Simulation summary

Q: What does GGA-PBE give for the (100) surface of orthorhombic NiPtSi$_2$ in Pmn2$_1$ (5.3 Å slab)?
A: The specific surface energy is 1.5 J/m^2.

Q: What does rev-vdW-DF2 give for the (0001) surface of hexagonal tungsten disilicide (8.9 Å slab) (remark: doubtful: it includes the strain energy of another functional's geometry)?
A: The specific surface energy is 2.2 J/m^2.

Task: estimate the MEAM (force field) result for the (111) surface of cubic Mn (manganese) in Fm$\bar{3}$m (10.1 Å slab).
Answer: specific surface energy 1.3 J/m^2

Q: What does MACE-MPA-0 (machine-learned potential) give for the (11$\bar{2}$0) surface of rhombohedral ScAgS$_2$ in R3m (7.5 Å slab)?
A: The specific surface energy is 0.5 J/m^2.

Q: What does GGA-PBE give for the (100) surface of monoclinic Al$_8$Co$_3$ in C2/m (4.0 Å slab) (remark: doubtful: it includes the strain energy of another functional's geometry)?
A: The specific surface energy is 1.6 J/m^2.

Task: estimate the PET-OMat-S (machine-learned potential) result for the (10$\bar{1}$0) surface of hcp gold (10.1 Å slab).
Answer: specific surface energy 0.6 J/m^2
When Au (Fm-3m) is measured, the mean surface energy is 1.4 J/m² (solid-vapor).

Task: estimate the r²SCAN result for the (001) surface of TiAl2 in Cmcm (9.4 Å film) (remark: doubtful: it includes the strain energy of another functional's geometry).
Answer: specific surface energy 1.8 J/m^2

Task: estimate the MACE-MPA-0 (machine-learned potential) result for the (11$\bar{2}$0) surface of trigonal ZnCd$_2$Te$_3$ in P3m1 (4.5 Å slab).
Answer: specific surface energy 0.1 J/m^2

Q: What does EAM (force field) give for the (0001) surface of trigonal CuAl$_2$ in P$\bar{3}$m1 (12.4 Å slab)?
A: The specific surface energy is 1.0 J/m^2.

Task: estimate the SevenNet-0 (machine-learned potential) result for the (110) surface of orthorhombic NiPt$_2$Co in Pmmm (8.6 Å slab).
Answer: specific surface energy 1.7 J/m^2

Task: estimate the EAM (force field) result for the (110) surface of orthorhombic Al$_5$Ag$_2$Ni in Pmm2 (4.7 Å slab).
Answer: specific surface energy 1.0 J/m^2

Q: What does MACE-MPA-0 (machine-learned potential) give for the (110) surface of fluorite-type LuH2 in Fm-3m (14.2 Å film)?
A: The specific surface energy is 1.1 J/m^2.

Q: What does LDA give for the (110) surface of cubic FeCo in Pm$\bar{3}$m (3.9 Å slab)?
A: The specific surface energy is 2.7 J/m^2.

Task: estimate the r²SCAN result for the (100) surface of orthorhombic AlCuAg in Imm2 (9.1 Å slab).
Answer: specific surface energy 1.5 J/m^2

Q: What does PET-OMat-S (machine-learned potential) give for the (11-20) surface of Ga2AuBi3 in P6/mmm (8.2 Å film)?
A: The specific surface energy is 0.2 J/m^2.

Task: estimate the GGA-PBEsol result for the (110) surface of orthorhombic AlCuTi$_2$ in Pmmm (9.2 Å slab).
Answer: specific surface energy 1.9 J/m^2